First-principles data

HSE06 predicts that Cu2PdZn4 in I4/mmm has a formation energy from the elements of -0.2 eV/atom.
PET-OMAD-S (machine-learned potential) predicts that Be$_{3}$Hg$_{2}$ZnS$_{6}$ in P3m1 has a formation energy from the elements of -0.6 eV/atom.
r2SCAN+rVV10 gives Ca$_{3}$Sn$_{2}$O$_{7}$ in Cmmm a formation energy from the elements of -2.4 eV/atom.
PBEsol predicts that Ti$_{7}$Cr in Cmmm has a formation energy from the elements of 0.0 eV/atom.
SCAN predicts that VRu$_{3}$ in Pm$\bar{3}$m has a formation energy from the elements of -0.1 eV/atom.
SevenNet-l3i5 (machine-learned potential) predicts that ordered Pd$_{3}$In$_{1.5}$Ga$_{0.5}$Ti in Cmmm has a formation energy from the elements of -0.6 eV/atom.
r2SCAN+D3(BJ) gives MgAgAuGeS$_{4}$ in I$\bar{4}$ (remark: doubtful: it includes the strain energy of another functional's geometry) a formation energy from the elements of -0.6 eV/atom.
PET-OMAD-S (machine-learned potential) predicts that In$_{2}$Al$_{5}$As$_{6}$Sb in R3m has a formation energy from the elements of -0.3 eV/atom.
vdW-DF-cx predicts that Ta$_{2}$V$_{3}$C$_{2}$N$_{3}$ in P$\bar{6}$m2 has a formation energy from the elements of -0.9 eV/atom.
SevenNet-0+D3(BJ) (machine-learned potential) gives La$_{2}$Pb$_{2}$SO$_{3}$Cl$_{2}$ in Pm a formation energy from the elements of -2.2 eV/atom.
PET-OMat-S (machine-learned potential) predicts that CaAuCuGe$_{2}$ in I$\bar{4}$m2 has a formation energy from the elements of -0.4 eV/atom.
r2SCAN+rVV10 predicts that TiRhCuAl in F-43m has a formation energy from the elements of -0.7 eV/atom.
SCAN predicts that Hf2TiTe3H6 in Cm (remark: doubtful: it includes the strain energy of another functional's geometry) has a formation energy from the elements of -0.5 eV/atom.
PBEsol predicts that BaGeSi in P$\bar{6}$m2 has a formation energy from the elements of -0.4 eV/atom.
LDA gives AlGa$_{2}$As$_{2}$Sb in P3m1 a formation energy from the elements of -0.2 eV/atom.
HSE06 gives Rb$_{2}$LiRhBr$_{6}$ in P$\bar{3}$m1 a formation energy from the elements of -1.4 eV/atom.
r2SCAN gives LaYAgZn in P4mm a formation energy from the elements of -0.3 eV/atom.
PBEsol gives ordered GeS$_{0.5}$Se$_{0.5}$ in R$\bar{3}$m a formation energy from the elements of -0.3 eV/atom.
r2SCAN predicts that Mo$_{3}$Rh$_{2}$Ni in P$\bar{6}$m2 has a formation energy from the elements of 0.0 eV/atom.
r2SCAN+SOC gives TaPt$_{2}$ in Immm a formation energy from the elements of -0.8 eV/atom.
r2SCAN predicts that TiNbGa$_{6}$ in P4/mmm has a formation energy from the elements of -0.4 eV/atom.
PBEsol gives SrAg$_{5}$In in I$\bar{4}$m2 a formation energy from the elements of -0.2 eV/atom.
MS0 predicts that Mg$_{2}$AsCl in P4/mmm has a formation energy from the elements of -1.0 eV/atom.
PBEsol predicts that ZrPdAuZn in F$\bar{4}$3m has a formation energy from the elements of -0.6 eV/atom.